{"compound": "bond scission in cyclo[C(CH(CH3)2)CH2CH2CH(CH3)CH2CH2]* that forms cyclo[C(CH(CH3)2)CH2CH2CH(CH3)CH2CH]* and an adatom of H on Ru(10-15)", "method": "harmonic transition-state theory on RPBE//rev-vdW-DF2", "log10 of the rate constant of the forward reaction in s⁻¹ at 200 °C": 13.0, "log10 of the rate constant of the forward reaction in s⁻¹ at 300 °C": 13.1, "log10 of the rate constant of the forward reaction in s⁻¹ at 400 °C": 13.1, "log10 of the reverse rate coefficient in s⁻¹ per surface site at 300 °C, for unit coverages of the reacting species": 4.3}
{"compound": "MoCl5* + B* -> MoCl4* + BCl* on Mo (110)", "method": "harmonic transition-state theory on rev-vdW-DF2", "remark": "this method missed its lab check on barriers; a lower path, on which other bonds change too, may exist; only an estimate, as no saddle converged", "log10(k_f/s⁻¹) at 200 °C, per site at unit coverages": 6.0, "log10(k_f/s⁻¹) at 300 °C, per site at unit coverages": 7.3, "log10(k_f/s⁻¹) at 400 °C, per site at unit coverages": 8.2, "log10 of the reverse rate coefficient in s⁻¹ per surface site at 300 °C, for unit coverages of the reacting species": 0.8}